DFT results

r²SCAN+rVV10 run on otherwise clean Si(001)-2×1, band of the Si-H stretch of SiH bonded to three Si (one mode per cell) at the reacting site after the step SiH2* → SiH* + H* (bridging neighbouring atoms of two dimers in one row (Si and Ge)), 2.4 nm² cell (remark: the product may have lower forms) finished: harmonic frequency = 2160 cm-1, anharmonicity-corrected wavenumber (Morse model) = 2080 cm-1, ν̃_harm with H replaced by ²H = 1554 cm-1